{"formula": "O4SnTi", "sg": "I-4m2", "xc": "r²SCAN", "calculated density [g cm⁻³]": 5.032, "average nearest-neighbor distance ⟨dNN⟩ [Å]": 1.989, "unit cell dimension a [Å]": 3.861, "length of lattice vector c [Å]": 10.21, "average of the 6 shortest interatomic distances from the Sn site [Å]": 2.046}
{"formula": "NbPtS3Se", "sg": "P3m1", "xc": "r²SCAN+rVV10", "calculated density [g cm⁻³]": 6.392, "average nearest-neighbor distance ⟨dNN⟩ [Å]": 2.454, "unit cell dimension a [Å]": 3.494, "length of lattice vector c [Å]": 11.38, "average of the 6 shortest interatomic distances from the Nb site [Å]": 2.550}